First-principles data

| Compound | Symmetry | System | Method | Result |
|---|---|---|---|---|
| In3Al2N2P3 | R3m | -1% biaxial strain in the (0001) plane | DFT-r2SCAN | E_strain 2.560 meV/atom; ⟨σ∥⟩ (tension positive) -2.039 GPa |
| thallium oxide (Tl2O) | R-3m | -0.75% uniaxial strain along [11-20] | r2SCAN+D3(BJ) | E_strain 0.228 meV/atom; uniaxial normal stress (compression negative) -0.345 GPa |